Simulation summary

trigonal V₅Hf (space group P3̄m1), lattice parameters set to NbV₅ values by BEEF-vdW -> N(E) within ~0.2 eV of E_F 1.646 states/eV per atom
tetragonal AlRuMn (space group P4/nmm) by PET-OMat-S (machine-learned potential) -> formation energy -0.30 eV per atom
rhombohedral Zn₄BeS₄Te (space group R3m), -3.6% axial strain along [112̄0] at fixed cross-section by HSE06 (remark: without LO-TO splitting) -> highest optical phonon frequency at Γ 613 cm^-1
tetragonal KCs₂OI (space group P4/mmm) by r2SCAN+D4 (remark: doubtful) -> one-third of the trace of the high-frequency dielectric tensor 3.116, n_∞ (orientational average) 1.765